Simulation summary

PtPdGeSi [Pmc2<sub>1</sub>], neutral vacancy on the Pd sublattice, 32-atom simulation cell
functional: PBE
electronic DOS in a window of about ±0.4 eV centered on the Fermi energy: 0.286 states/eV per atom

ordered MgS<sub>0.5</sub>Se<sub>0.5</sub> [C2/m], P-for-S substitution, -2.4% (11-20) biaxial strain ({110} of the parent cubic lattice), 1 out of 9 replaced
functional: r2SCAN
net spin magnetisation per cell: 1 μB
maximum atom-resolved spin moment: 0.346 μB

MgO, (110) facet, film thickness 6.0 Å
functional: PBEsol
surface formation energy: 2.3 J m⁻²
experiment: MgO (Fm-3m): mean surface energy = 1 J/m² (298 K)

Cs<sub>2</sub>GeCS [P-6m2], (11-20) facet, film thickness 5.4 Å
functional: MACE-MPA-0 (machine-learned potential)
remark: doubtful: the cells may differ in a second way, such as a distortion that only some of them made, so their differences needn't come from the stated change
surface formation energy: -0.5 J m⁻²

Zr6CN3 [R3], B substituting for N (site 1 of 3), 1 in 9
functional: SevenNet-l3i5 (machine-learned potential)
substitution energy: 2.3 eV

LiPF6 [R-3], Sn substituting for P, under +3% of biaxial strain in the (0001) plane (on the ordered crystal's own axes), 1 in 4
functional: PBE
substitution energy: 4.2 eV

Cd<sub>3</sub>SeTe<sub>2</sub> [P3m1], (11-20) facet, film thickness 6.7 Å
functional: PET-OMAD-S (machine-learned potential)
surface formation energy: 0.3 J m⁻²

ordered Na<sub>0.5</sub>Li<sub>0.5</sub>S [C2/m]
functional: PBEsol
Voigt–Reuss–Hill shear modulus: 20.31 GPa
Hill Young's modulus E<sub>H</sub>: 49.88 GPa
ν<sub>H</sub>: 0.228
longitudinal sound velocity v<sub>l</sub> (polycrystalline): 5.196 km/s
transverse sound velocity v<sub>t</sub> of the polycrystalline aggregate: 3.084 km/s

AuCuAl<sub>2</sub> [P2<sub>1</sub>/m], (001) facet, film thickness 18.9 Å
functional: PBEsol
remark: doubtful
electronic DOS in a window of about ±0.2 eV centered on the Fermi energy: 0.254 states/eV per atom

AlCu [P4/mmm], (110) surface, 11.8 Å film
functional: LDA
electronic DOS in a window of about ±0.2 eV centered on the Fermi energy: 0.352 states/eV per atom

ordered In<sub>0.5</sub>Ga<sub>0.5</sub>S, sheet
functional: HSE06
remark: doubtful
E<sub>vac</sub> − E<sub>CBM</sub>: 4.0 eV

WTi<sub>3</sub>Si<sub>3</sub>Ge [Pm]
functional: r2SCAN
lattice parameter a: 4.893 Å
unit-cell parameter b: 3.018 Å
unit-cell edge length c: 8.146 Å

beta-GaSe, sheet, 4 layers thick
functional: HSE06@PBE
ionisation energy: 5.6 eV
experiment: GaSe (phase not stated): ionisation energy = 5.4 eV

HfSeTe [P3m1], sheet, 1-layer
functional: PW91
remark: doubtful: it includes the strain energy of another functional's geometry
formation energy from the elements: -1.1 eV/atom

NaLiTa<sub>2</sub>O<sub>6</sub> [R3], Ti-for-Ta substitution (site 2 of 2), sublattice concentration 1/8
functional: r2SCAN
calculated largest energy gap near the Fermi level: 3.435 eV
calculated HOMO-LUMO gap: 0.000 eV

Zr<sub>2</sub>Ni [I4/mcm], (101) facet, film thickness 4.0 Å
functional: PET-OMat-S (machine-learned potential)
surface formation energy: 1.6 J m⁻²